Computed values

Compound; Symmetry; Case; Method; E_strained − E_unstrained [meV atom⁻¹]; avg. in-plane stress (+ = tension) [GPa]
Al6GaSb7; I-4m2, No. 119; biaxially strained by +0.5% in the (001) plane; PET-OMat-S (machine-learned potential); 0.359; 0.379